{"compound": "orthorhombic ScPb2TaO6", "space_group": "Pmm2", "method": "PBEsol", "unit cell dimension a [Å]": 4.032, "unit-cell edge length b [Å]": 5.769, "lattice parameter c [Å]": 5.844, "mass density [g/cm3]": 8.996, "avg. NN distance rNN [Å]": 2.081}
{"compound": "triclinic K3NiF6", "space_group": "P-1", "method": "r2SCAN", "net magnetic moment μ [Bohr magnetons per atom]": 0.3}